First-principles data

Compound	Space group	System	Theory	Remark	Result
orthorhombic Li₂Zn₃P₂H₂	#25	-	DFT-r2SCAN	-	volume per atom 18.5 Å³ per atom
monoclinic VMo₂	#12	-	DFT-r2SCAN	-	magnetization M 0.00 μ_B/atom
SeBr2	P42/mnm	-	diffusion Monte Carlo on cohesion (with LDA's fixed nodes, against r²SCAN)	-	cohesive energy correction ΔE_coh from diffusion quantum Monte Carlo -0.13 eV/atom
CrNb5O6	P4/mmm	double counting: following, bands: pbesol, kelvin: 600	PBEsol+DMFT at 600 K	-	magnetic-ion contribution to the states at the poorer edge of the DMFT gap (0 if there is no gap or a wide band sets it) 0.00 %
triclinic Ga₂O₂(SeO₃)	#2	-	r²SCAN+rVV10	-	mass density 4.62 g/cm^3; decomposition energy (negative if stable) 29 meV/atom; cohesion energy 4.48 eV/atom
hexagonal Ca₃CSe	#186	-	DFT-r2SCAN	-	mass density 2.50 g/cm^3; decomposition energy (negative if stable) 56 meV/atom; cohesion energy 4.25 eV/atom; electronic density of states at the Fermi level N(E_F) 0.48 per eV per atom
monoclinic AgCuPO₄	#14	-	r²SCAN+rVV10	-	mass density 5.50 g/cm^3; cohesion energy 4.69 eV/atom
monoclinic Cu₂ZnAs₂	#5	-	r²SCAN+rVV10	-	volume per atom 17.9 Å³ per atom
Nb3Mn3GaGe2	P-62m	-	DFT (LDA)	the magnetic order is undecided	magnetization M 0.00 μ_B/atom
orthorhombic GeSeS₂	#19	-	DFT-r2SCAN	-	magnetization M 0.00 μ_B/atom
triclinic FeV₂O₅	#2	-	r²SCAN+U	-	volume per atom 12.2 Å³ per atom
monoclinic Zr₃(P₂S₆)₂S₂	#12	-	r²SCAN+rVV10	-	bulk modulus B 18 GPa
(105)-oriented tetragonal BaFe₂Ge₂ surface	#139	-	DFT-r2SCAN	-	surface energy γ 0.88 J/m^2
tetragonal Co₂RuIr	#119	-	DFT-r2SCAN	-	modulus of elasticity in shear 109 GPa; elastic modulus 282 GPa
trigonal MgNb₃Mn₃Be₅	#156	double counting: fixed, bands: r2scan, kelvin: 600	r²SCAN+DMFT at 600 K with a fixed double counting	-	magnetic-ion contribution to the states at the poorer edge of the DMFT gap (0 if there is no gap or a wide band sets it) 0.00 %
triclinic CoMoF₇	#2	-	r²SCAN+U+rVV10	-	computed E_g (direct) 1.44 eV